First-principles data

Task: estimate the HSE06 on r²SCAN geometries result for an H atom (neighbours Ga at 1.59 Å (which has 3 O), Ga at 2.19 Å (4 O); nearest O at 2.46 and 2.58 Å) at an O vacancy holding one H (charge 0; as H on metal; the missing O was bonded to 3 Ga; nearest metals Ga at 1.9 Å, Ga at 2.1 Å, Ga at 2.1 Å, Ga at 3.1 Å and Ga at 3.6 Å) in Ga₂O₃ with an amorphous structure (remark: not checked against measurements; a learned potential made the glass; this form is never the stable one in HSE06).
Answer: isotropic ¹H hyperfine coupling 3.6 MHz, principal ¹H hyperfine value (smallest in size) 2.6 MHz, principal ¹H hyperfine value (middle in size) 3.0 MHz and principal ¹H hyperfine value (largest in size) 5.3 MHz

Q: What does LAK on r²SCAN geometries give for an H atom (neighbours Ga at 1.74 Å (which has 4 O), Zn at 1.74 Å (3 O); nearest O at 2.52 and 2.54 Å) at an O vacancy holding one H (charge 0; as H on metal; the missing O was bonded to 2 Ga and 2 Zn; nearest metals Zn at 1.8 Å, Ga at 1.9 Å, Ga at 2.0 Å, Zn at 2.2 Å and Ga at 3.3 Å) in amorphous gallium-zinc oxide (5:1 Ga:Zn) (remark: not checked against measurements; a learned potential made the glass; it may ionize in a larger cell; this form is never the stable one in HSE06)?
A: The isotropic ¹H hyperfine coupling is 103 MHz, the principal ¹H hyperfine value (smallest in size) is 96.0 MHz, the principal ¹H hyperfine value (middle in size) is 100 MHz and the principal ¹H hyperfine value (largest in size) is 113 MHz.

Task: estimate the HSE06 on r²SCAN geometries result for an H atom (neighbours Ga at 1.62 Å (which has 3 O), Zn at 1.97 Å (3 O); nearest O at 2.76 and 2.85 Å) at an O vacancy holding one H (charge 0; as H on metal; the missing O was bonded to 1 Ga and 3 Zn; nearest metals Ga at 2.0 Å, Zn at 2.0 Å, Zn at 2.3 Å, Zn at 2.4 Å and Ga at 3.6 Å) in amorphous gallium-zinc oxide (1:2 Ga:Zn) (remark: not checked against measurements; a learned potential made the glass; this form is never the stable one in HSE06).
Answer: isotropic ¹H hyperfine coupling 33 MHz, principal ¹H hyperfine value (smallest in size) 29.3 MHz, principal ¹H hyperfine value (middle in size) 30.5 MHz and principal ¹H hyperfine value (largest in size) 39.0 MHz

Q: What does HSE06 on r²SCAN geometries give for an H atom (neighbours Ga at 1.66 Å (which has 2 O), In at 2.06 Å (4 O); nearest O at 2.54 and 2.75 Å) at an O vacancy holding one H (charge 0; as H on metal; the missing O was bonded to 1 In, 1 Ga and 1 Zn; nearest metals Ga at 1.3 Å, Zn at 2.2 Å, In at 2.3 Å, In at 3.1 Å and Ga at 3.5 Å) in amorphous InGaZnO₄ generated with a cooling rate of 270 K/ps (remark: not checked against measurements; a learned potential made the glass; it may ionize in a larger cell; this form is never the stable one in HSE06)?
A: The isotropic ¹H hyperfine coupling is 205 MHz, the principal ¹H hyperfine value (smallest in size) is 201 MHz, the principal ¹H hyperfine value (middle in size) is 204 MHz and the principal ¹H hyperfine value (largest in size) is 211 MHz.

Task: estimate the HSE06 on r²SCAN geometries result for an H atom (neighbours Ga at 1.54 Å (which has 3 O); nearest O at 2.64 and 2.77 Å) at an O vacancy with one H 2.3 Å away (charge 0; as H on metal; the missing O was bonded to 2 Ga and 1 Zn; the metals nearest to the vacant site are Ga at 1.6 Å, Zn at 2.6 Å, Ga at 2.9 Å, Zn at 3.4 Å and Ga at 3.4 Å) in amorphous 2:3:1 indium-gallium-zinc oxide (remark: not checked against measurements; a learned potential made the glass; this form is never the stable one in HSE06).
Answer: isotropic ¹H hyperfine coupling 29.1 MHz, principal ¹H hyperfine value (smallest in size) 25.2 MHz, principal ¹H hyperfine value (middle in size) 26.3 MHz and principal ¹H hyperfine value (largest in size) 35.9 MHz

Q: What does LAK on r²SCAN geometries give for an H atom (neighbours Zn at 1.65 Å (which has 2 O), Zn at 1.79 Å (3 O); nearest O at 2.67 and 2.68 Å) at an O vacancy holding one H (charge 0; as H on metal; the missing O was bonded to 1 Ga and 3 Zn; nearest metals Zn at 1.6 Å, Ga at 1.9 Å, Zn at 2.3 Å, Zn at 2.3 Å and Ga at 3.2 Å) in amorphous gallium-zinc oxide (1:5 Ga:Zn) (remark: not checked against measurements; a learned potential made the glass; it may ionize in a larger cell; this form is never the stable one in HSE06)?
A: The isotropic ¹H hyperfine coupling is 206 MHz, the principal ¹H hyperfine value (smallest in size) is 201 MHz, the principal ¹H hyperfine value (middle in size) is 203 MHz and the principal ¹H hyperfine value (largest in size) is 213 MHz.

Task: estimate the DFT-r2SCAN result for an H atom (neighbours In at 1.82 Å (which has 4 O), In at 2.01 Å (5 O); nearest O at 2.74 and 2.82 Å) at an O vacancy holding one H (charge 0; as H on metal; the missing O was bonded to 3 In; nearest metals In at 2.1 Å, In at 2.2 Å, In at 2.8 Å, In at 2.9 Å and In at 3.5 Å) in amorphous indium-zinc oxide (2:1 In:Zn) (remark: not checked against measurements; a learned potential made the glass; the structure isn't a minimum in HSE06; this form is never the stable one in HSE06).
Answer: isotropic ¹H hyperfine coupling 30.3 MHz, principal ¹H hyperfine value (smallest in size) 27.5 MHz, principal ¹H hyperfine value (middle in size) 28.0 MHz and principal ¹H hyperfine value (largest in size) 35.3 MHz

Q: What does DFT-r2SCAN give for an H that isn't a hydroxyl's at an O vacancy holding one H (charge 0; with one electron trapped on metals) in amorphous In-Zn oxide (In:Zn = 1:1) (remark: not checked against measurements; a learned potential made the glass; such forms are almost never the stable ones; some sites may ionize in a larger cell; some sites have a separate and much higher structure than the next lower charge's)?
A: The isotropic ¹H hyperfine coupling (mean over 6 sites) is 72 MHz, the isotropic ¹H hyperfine coupling (lowest of 6 sites) is 23 MHz, the isotropic ¹H hyperfine coupling (highest of 6 sites) is 244 MHz and the scatter (1σ) of the isotropic ¹H hyperfine coupling (over 6 sites) is 85 MHz.

Task: estimate the DFT-r2SCAN result for an H atom (neighbours Ga at 1.58 Å (which has 4 O); nearest O at 2.60 and 2.62 Å) at an O vacancy with one H 2.1 Å away (charge 0; as H on metal; the missing O was bonded to 3 Ga; the metals nearest to the vacant site are Ga at 1.7 Å, Ga at 2.2 Å, Ga at 2.4 Å, Ga at 3.2 Å and Ga at 3.4 Å) in amorphous indium-gallium oxide (1:5 In:Ga) (remark: not checked against measurements; a learned potential made the glass; this form is never the stable one in HSE06).
Answer: isotropic ¹H hyperfine coupling 39.1 MHz, principal ¹H hyperfine value (smallest in size) 36.2 MHz, principal ¹H hyperfine value (middle in size) 37.1 MHz and principal ¹H hyperfine value (largest in size) 44.1 MHz

Q: What does LAK on r²SCAN geometries give for an H atom (neighbours Ga at 1.69 Å (which has 3 O), Zn at 1.76 Å (3 O); nearest O at 2.62 and 2.73 Å) at an O vacancy holding one H (charge 0; as H on metal; the missing O was bonded to 1 In, 1 Ga and 2 Zn; nearest metals Ga at 1.9 Å, Zn at 2.0 Å, Zn at 2.3 Å, In at 2.8 Å and Ga at 3.6 Å) in amorphous 1:3:6 indium-gallium-zinc oxide (remark: not checked against measurements; a learned potential made the glass; it may ionize in a larger cell; this form is never the stable one in HSE06)?
A: The isotropic ¹H hyperfine coupling is 14.6 MHz, the principal ¹H hyperfine value (smallest in size) is 12.1 MHz, the principal ¹H hyperfine value (middle in size) is 12.4 MHz and the principal ¹H hyperfine value (largest in size) is 19.2 MHz.

Q: What does LAK on r²SCAN geometries give for an H atom (neighbours Zn at 1.65 Å (which has 3 O), Ga at 1.77 Å (4 O); nearest O at 2.52 and 2.54 Å) at an O vacancy with one H 3.5 Å away (charge 0; as H on metal; the missing O was bonded to 1 Ga and 3 Zn; the metals nearest to the vacant site are Zn at 1.6 Å, Zn at 2.0 Å, Zn at 2.0 Å, Zn at 2.2 Å and Zn at 3.2 Å) in amorphous In-Ga-Zn oxide (In:Ga:Zn = 2:1:3) (remark: not checked against measurements; a learned potential made the glass; this form is never the stable one in HSE06)?
A: The isotropic ¹H hyperfine coupling is 1.1 MHz, the principal ¹H hyperfine value (smallest in size) is 0.2 MHz, the principal ¹H hyperfine value (middle in size) is 0.3 MHz and the principal ¹H hyperfine value (largest in size) is 2.8 MHz.

Q: What does LAK on r²SCAN geometries give for an H atom (neighbours Zn at 1.69 Å (which has 3 O), Zn at 1.75 Å (4 O); nearest O at 2.57 and 2.82 Å) at an O vacancy with one H 4.7 Å away (charge 0; as H on metal; the missing O was bonded to 1 In and 2 Zn; the metals nearest to the vacant site are In at 1.6 Å, Zn at 2.2 Å, Zn at 2.4 Å, Zn at 3.1 Å and Ga at 3.4 Å) in amorphous In-Ga-Zn oxide (In:Ga:Zn = 1:1:2) (remark: not checked against measurements; a learned potential made the glass; it may ionize in a larger cell; this form is never the stable one in HSE06)?
A: The isotropic ¹H hyperfine coupling is 11.9 MHz, the principal ¹H hyperfine value (smallest in size) is 11.1 MHz, the principal ¹H hyperfine value (middle in size) is 11.6 MHz and the principal ¹H hyperfine value (largest in size) is 13.0 MHz.

Task: estimate the HSE06 on r²SCAN geometries result for an H atom (neighbours Zn at 1.76 Å (which has 3 O), Ga at 1.80 Å (3 O); nearest O at 2.64 and 2.67 Å) at an O vacancy holding one H (charge 0; as H on metal; the missing O was bonded to 2 Ga and 1 Zn; nearest metals Ga at 1.8 Å, Zn at 2.0 Å, Ga at 2.4 Å, Ga at 2.6 Å and Zn at 3.2 Å) in amorphous gallium-zinc oxide (2:1 Ga:Zn) (remark: not checked against measurements; a learned potential made the glass; it may ionize in a larger cell; this form is never the stable one in HSE06).
Answer: isotropic ¹H hyperfine coupling 93 MHz, principal ¹H hyperfine value (smallest in size) 88.0 MHz, principal ¹H hyperfine value (middle in size) 88.0 MHz and principal ¹H hyperfine value (largest in size) 105 MHz

Q: What does HSE06 on r²SCAN geometries give for an H atom (neighbours Ga at 1.63 Å (which has 2 O), In at 2.14 Å (5 O), In at 2.43 Å (5 O); nearest O at 2.57 and 2.63 Å) at an O vacancy holding one H (charge 0; as H on metal; the missing O was bonded to 3 In and 1 Ga; nearest metals Ga at 1.7 Å, In at 2.2 Å, In at 2.7 Å, In at 2.8 Å and Ga at 3.5 Å) in amorphous In-Ga oxide (In:Ga = 1:1) (remark: not checked against measurements; a learned potential made the glass; this form is never the stable one in HSE06)?
A: The isotropic ¹H hyperfine coupling is 125 MHz, the principal ¹H hyperfine value (smallest in size) is 120 MHz, the principal ¹H hyperfine value (middle in size) is 123 MHz and the principal ¹H hyperfine value (largest in size) is 132 MHz.

Task: estimate the LAK on r²SCAN geometries result for an H atom (neighbours Ga at 1.60 Å (which has 3 O), In at 2.06 Å (5 O); nearest O at 2.66 and 2.69 Å) at an O vacancy holding one H (charge 0; as H on metal; the missing O was bonded to 1 In and 2 Ga; nearest metals Ga at 1.7 Å, In at 2.2 Å, Ga at 2.9 Å, Ga at 3.2 Å and Ga at 3.6 Å) in amorphous 1:4:1 indium-gallium-zinc oxide (remark: not checked against measurements; a learned potential made the glass; it may ionize in a larger cell; this form is never the stable one in HSE06).
Answer: isotropic ¹H hyperfine coupling 4.2 MHz, principal ¹H hyperfine value (smallest in size) 3.1 MHz, principal ¹H hyperfine value (middle in size) 3.4 MHz and principal ¹H hyperfine value (largest in size) 6.1 MHz